DFT results

HfZrO4 [Pc], C on O's site next to Sr on Hf's site, an ordered alloy, in its lowest form at each charge | HSE06 (remark: the supercell may bias an open shell's anisotropy; its two charges lie on unlike sites or axes; a charge isn't stable at this strain; not checked against measurements) | Fermi level above E_V at which the stable charge state changes between 0 and -1, with +2% biaxial strain in the (001) plane 3.728 eV